Task: estimate the PBEsol result for orthorhombic ScZr<sub>2</sub>N<sub>3</sub> in Immm, No. 71.
Answer: bulk modulus 252 GPa

Q: What does PBEsol give for monoclinic Ba<sub>4</sub>PtP in P2/m, No. 10?
A: The bulk modulus is 14 GPa.

Task: estimate the HSE06 result for tetragonal EuRhGa in P4/nmm, No. 129.
Answer: bulk modulus 44 GPa

Q: What does HSE06 give for tetragonal CaRhAlSi<sub>2</sub> in I-4m2, No. 119?
A: The bulk modulus is 115 GPa.

Task: estimate the PET-OMat-S (machine-learned potential) result for trigonal KIrS<sub>2</sub> in P-3m1, No. 164.
Answer: bulk modulus 69 GPa

Q: What does PBEsol give for Sc2InGaO6 in P-3m1?
A: The bulk modulus is 168 GPa.

Task: estimate the MACE-MPA-0 (machine-learned potential) result for hexagonal Mn<sub>6</sub>SiGe<sub>2</sub> in P-62m, No. 189 (remark: doubtful: it relaxed to a cell whose proportions differ from the given one's by over 8%).
Answer: bulk modulus 108 GPa

Task: estimate the PBEsol result for monoclinic Bi<sub>4</sub>As<sub>2</sub>Se<sub>3</sub>O in Cm, No. 8.
Answer: bulk modulus 36 GPa

Task: estimate the PBEsol result for Ba2ZrTaO6 in P4/mmm.
Answer: bulk modulus 177 GPa

Task: estimate the MACE-MPA-0 (machine-learned potential) result for orthorhombic Y<sub>4</sub>NS<sub>3</sub> in Cmmm, No. 65.
Answer: bulk modulus 99 GPa

Q: What does rev-vdW-DF2 give for tetragonal Rb<sub>3</sub>TlCl<sub>4</sub> in I4/mmm, No. 139?
A: The bulk modulus is 18 GPa.

Task: estimate the MACE-MPA-0+D3(BJ) (machine-learned potential) result for monoclinic SnWMoS<sub>6</sub> in Cm, No. 8.
Answer: bulk modulus 49 GPa

Task: estimate the PET-OMAD-S (machine-learned potential) result for monoclinic Ca<sub>6</sub>SeTe<sub>3</sub>S<sub>2</sub> in C2, No. 5.
Answer: bulk modulus 45 GPa

Q: What does PBEsol give for cubic K<sub>2</sub>NaBi in F-43m, No. 216?
A: The bulk modulus is 15 GPa.

Task: estimate the PBEsol result for NaCdP in F-43m.
Answer: bulk modulus 50 GPa

Q: What does PBEsol give for RbKPtF6 in P312?
A: The bulk modulus is 17 GPa.

Task: estimate the PET-OMat-S (machine-learned potential) result for rhombohedral Be<sub>2</sub>Hg<sub>2</sub>Zn<sub>3</sub>Te<sub>7</sub> in R3m, No. 160.
Answer: bulk modulus 42 GPa

Q: What does PET-OMat-S+D3(BJ) (machine-learned potential) give for SrCa5Se6 in C2/m?
A: The bulk modulus is 49 GPa.

Q: What does PBEsol give for tetragonal Al<sub>4</sub>PAsSb<sub>2</sub> in P-4m2, No. 115?
A: The bulk modulus is 65 GPa.

Q: What does PET-MAD-S 1.6+D3(BJ) (machine-learned potential) give for monoclinic Cd<sub>2</sub>Hg<sub>3</sub>STe<sub>4</sub> in Cm, No. 8?
A: The bulk modulus is 43 GPa.

Q: What does PBEsol give for orthorhombic La<sub>2</sub>CdPbO<sub>4</sub>Br<sub>2</sub> in Amm2, No. 38?
A: The bulk modulus is 28 GPa.

Task: estimate the PBEsol result for rhombohedral GaAl<sub>3</sub>PSb<sub>3</sub> in R3m, No. 160.
Answer: bulk modulus 57 GPa

Q: What does rVV10 give for Te2As2S in R-3m?
A: The bulk modulus is 38 GPa.

Task: estimate the HSE06 result for cubic PtPb<sub>2</sub> in Fm-3m, No. 225.
Answer: bulk modulus 80 GPa